tetragonal potassium europium copper chloride (K2EuCuCl6) (I4/mmm) by r²SCAN+rVV10 => calculated insulating-spin bandgap 4.26 eV
monoclinic potassium uranium hafnium sulfide (K2U2HfS6) (C2/m) by r²SCAN+rVV10 => calculated insulating-spin bandgap 2.86 eV